{"formula": "non-crystalline InGaZnO4 formed by cooling at 3 kelvin per picosecond", "case": "O atom (bonded to 1 In and 2 Ga; 3.15 Å from the defect) at an O vacancy (charge +2; the missing O was bonded to 2 Ga and 1 Zn; nearest metals Ga at 1.9 Å, Zn at 1.9 Å, Ga at 2.0 Å, Zn at 3.2 Å and Zn at 3.3 Å)", "xc": "DFT (r2SCAN)", "remark": "such values missed their lab check; a learned potential made the glass", "¹⁷O C_Q [MHz]": 5.86, "EFG asymmetry parameter η": 0.40}
{"formula": "amorphous In-Ga-Zn oxide (In:Ga:Zn = 1:1:4)", "case": "O atom (bonded to 1 Ga and 2 Zn; 2.70 Å from the defect) at interstitial H (charge -1; as H on metal; nearest metals Zn at 1.7 Å, Zn at 1.7 Å, In at 2.8 Å, Ga at 3.0 Å and Zn at 3.4 Å)", "xc": "HSE06 on r2SCAN geometries", "remark": "such values missed their lab check; a learned potential made the glass; usually not the lowest form at this charge", "¹⁷O C_Q [MHz]": 4.80}
{"formula": "a-InGaZnO (In:Ga:Zn = 5:1:6)", "case": "O atom (bonded to 1 In and 3 Zn at 1.96 to 2.17 Å), non-defective cell, melt-quench realization 2", "xc": "LAK on r2SCAN geometries", "remark": "such values missed their lab check; a learned potential made the glass", "¹⁷O C_Q [MHz]": -1.16}